Simulation summary

Task: estimate the r2SCAN (VASP, on a learned potential's structure, coarse mesh) result for a Σ11(113) grain boundary in Rh with P at interstitial site 1 and H at interstitial site 2.
Answer: segregation energy per defect -0.489 eV and boundary energy -0.814 J/m²

Q: What does ωB97M-V (PySCF, def2-TZVPD, basis: jun-cc-pV(T+d)Z) give for the insertion reaction of AlF with the H$_{3}$Ge-Cl bond?
A: The binding energy of the complex is 17.86 kJ/mol and the reaction energy is -156.29 kJ/mol.

Q: What does PET-MAD (a learned potential) give for the Σ7(123) grain boundary of Cu with one C atom added in cavity no. 2?
A: The segregation energy per defect is -0.651 eV, the boundary energy is 0.488 J/m² and the excess volume is 0.367 Å.

Task: estimate the r2SCAN (VASP, relaxed) result for antimony replacing silicon at site 2 (surrounded by 2 Ge and 2 Si) in atomic layer 1 of sample 11 of an amorphous Ti$_{0.50}$(Si,Ge)0.50 contact on Si$_{0.5}$Ge$_{0.5}$.
Answer: segregation energy from the bulk -1.04 eV, shift of the electron barrier -0.485 eV and volume added by the dopant 10.2 Å³